* ordered EuS0.5Te0.5 (P4/mmm), uniaxial [001] strain of -1%: PBE mean transverse strain 0.072 %
* zinc-blende Si0.5Ge0.5 (F-43m), uniaxial [111] strain of +1%: LDA hole mass (harmonic mean over directions) 0.133 m_e, energy relative to the unstrained cell 1.113 meV/atom, uniaxial stress, positive in tension 1.731 GPa